lithium platinum phosphide (Li3Pt2P) [I41/amd, no. 141]
functional: r2SCAN
average volume of lithium atoms by Bader partitioning: 3.0 Å³
average volume of platinum atoms by Bader partitioning: 24.4 Å³
average volume of phosphorus atoms by Bader partitioning: 18.1 Å³